At the DFT-HSE06 level, As<sub>2</sub>BaInNa [Cmc2<sub>1</sub>, no. 36] shows a magnetization M of 0.00 Bohr magnetons per atom.